Computed values

According to r2SCAN molecular dynamics, one impact of a neutral 25 eV Xe atom on Si(100)-(2×1), with one F on each dimer atom (incident along the normal, on a line that passes 1.31 Å from Si 2.5 Å below the top and 0.63 Å from Si 3.9 Å below the top, slab at 0 K, depths below the host's highest atom, negative above it) (remark: one trajectory, not a mean) has an instantaneous separation r between the projectile and its nearest neighbour at 675.1 fs of 3.16 angstrom.
At the HSE06 on r2SCAN geometries level, a Ga atom (neighbours O at 1.86, 1.87 and 1.88 Å; nearest metal Zn at 2.68 Å; 1.86 Å from the defect) with the most spin in its sphere at an O vacancy holding one H (charge 0; as H on metal; the missing O was bonded to 1 Ga and 3 Zn; nearest metals Zn at 1.6 Å, Ga at 1.9 Å, Zn at 2.3 Å, Zn at 2.3 Å and Ga at 3.2 Å) in amorphous GaZnO_x (Ga/Zn = 1/5) (remark: a learned potential made the glass; it may ionize in a larger cell; this form is never the stable one in HSE06) shows a s-projected atomic spin population (PAW sphere) of 0.146 electrons, an atomic p spin population (PAW sphere) of 0.111 electrons and a local d spin magnetization in the PAW sphere of 0.004 electrons.
At the HSE06 level, Mn on Zr's site in monoclinic ZrO2 (P21/c) (charge +1, spin 2, about C1 symmetry, nucleus: O with 3 Zr at 2.05 to 2.19 Å, 4.1 Å from the atom with the most spin) shows a PAW-sphere p spin population of the atom of 0.028 electrons.
At the r2SCAN on HSE06 geometries level, the Ge-Zn pair (Ge<sub>Ga</sub>–Zn<sub>Ga</sub>) in β-Ga<sub>2</sub>O<sub>3</sub> (C2/m) (charge +1, spin 1/2, on the Ga site with 4 O at a mean 1.84 Å and the Ga site with 4 O at a mean 1.84 Å, about C1 symmetry, nucleus: O with 3 Ga at 1.87 to 2.02 Å, 2.41 Å from the atom with the most spin) (remark: in a test radical the isotropic part was over 25% off the all-electron value) shows an isotropic hyperfine parameter a for ¹⁷O of -56.5 MHz and a ¹⁷O dipolar hyperfine coupling T (A∥ = a<sub>iso</sub> + 2T) of -40.7 MHz.
According to LAK on r2SCAN geometries, silicon-doped GaAlAs<sub>2</sub> (P-4m2) with [Si_Ga] = 1.4×10²¹ cm⁻³ (12.5% of that sublattice) (ordered alloy, periodic array of neutral dopants, at the undoped r2SCAN lattice, no spin-orbit coupling) (remark: the same calculation in HSE06 missed its lab check) has a rigid-band blue shift of the absorption edge of the undoped host at the same electron density of 0.372 eV, an optical effective mass of the undoped host in the rigid-band approximation at the same electron concentration of 0.386 m₀ and an unscreened ħω_p (undoped host, rigid bands, same electron concentration) of 2.21 eV.
According to TASK on r2SCAN geometries, ZnO (P63mc) with Pb on 6.25% of the Zn sites (2.6×10²¹ cm⁻³) (periodic array of neutral dopants, at the undoped r2SCAN lattice, no spin-orbit coupling) (remark: not checked against measurements) has an E<sub>V</sub>(doped) − E<sub>V</sub>(undoped) with the host cores aligned of 0.085 eV, a fraction of spectral weight preserved at the valence band edge of 77 % and a Pb character at the top of the valence band of 0.1 %.
According to DD-PBE0 on HSE06 geometries, the Be-Mg pair (Be<sub>Ga</sub>–Mg<sub>Ga</sub>) in wurtzite GaN (charge -1, spin 1/2, about C1 symmetry, nucleus: N with 1 Be at 1.83 Å, 2 Ga at 1.96 to 1.97 Å and 1 Mg at 2.21 Å, with the most spin) has an isotropic hyperfine parameter A<sub>iso</sub> of ¹⁴N of 19.6 MHz, a dipolar hyperfine coupling T of ¹⁴N (A∥ = A<sub>iso</sub> + 2T) of 30.2 MHz, a ¹⁴N quadrupole coupling constant e²qQ/h of 3.93 MHz and a net spin within the atom's Voronoi cell of 0.642 electrons.
According to HISS, interstitial H near the interface of SiO2 on relaxed Si0.5Ge0.5(001) (1.0 Å into the amorphous SiO2 from interface 2, bonded to 1 Ge + 1 Si at charge +1, bonded to 1 Si at charge -1) (remark: one site in one model; the same calculation in HSE06 missed its lab check) has a +1/-1 trap level above the Si<sub>0.5</sub>Ge<sub>0.5</sub> valence band edge of 0.82 eV.
At the harmonic transition-state theory on optB88-vdW//rev-vdW-DF2 level, the reaction Rh(acac)3* → Rh(CH3C(O)CHC(CH2)O)(acac)2* + H* on Rh(211) precovered with 1.1 acac per nm² (1.78 nm² cell, acac: acetylacetonate) (remark: the same calculation in rev-vdW-DF2 missed its lab check on clean surfaces' barriers; the barrier may be too high, as the path starts above the reactants' lowest state; any barrier to entering the layer is left out; may be too fast, as any rise to the separated fragments isn't counted) shows a log10 γ (reaction probability per gas-phase collision with the surface, no blocking by the layer, 300 °C) of 0.0.
At the r2SCAN molecular dynamics level, the recoil ejection of Cl from the surface of reconstructed amorphous Al<sub>2</sub>O<sub>3</sub> with OH, plus 3.6 HCl per nm² (kick along the outward normal to the Cl atom, which has no covalent bonds to the surface and is outermost, 1.11 nm² cell at 0 K, one trajectory after a recoil of 6.957 eV) (remark: a learned potential made the glass) shows an E<sub>kin</sub>,⊥ of the Cl atom at 68.68 fs of 3.08 eV, an E<sub>kin</sub>,⊥ of the Cl atom at 82.18 fs of 2.70 eV and an E<sub>kin</sub>,⊥ of the Cl atom at 95.68 fs of 2.43 eV.
According to r2SCAN+rVV10, the etch step CF3I(g) → CF3 (on 1 O) + I (on 1 Ge) (CF3I breaking its C-I bond) on clean rutile GeO<sub>2</sub>(110) surface (1.07 nm² cell) (remark: sensitive to the slab's thickness; so low a frequency is only rough) has a lower bound on the wavenumber of the unstable (imaginary) mode at the TS of 196 1/cm.
At the HSE06 level, the Y-O pair (Y<sub>La</sub>–O<sub>i</sub>) in A-type La<sub>2</sub>O<sub>3</sub> (in its lowest form at each charge) (remark: not checked against measurements) shows a (2+/0) thermodynamic transition level above the valence band edge of 1.07 eV, a pressure dependence of the (+2/0) level above E<sub>V</sub>, d(E<sub>T</sub> − E<sub>V</sub>)/dP of -27 meV/GPa and a d(E<sub>C</sub> − E<sub>T</sub>)/dp, +2/0 level of 33 meV/GPa.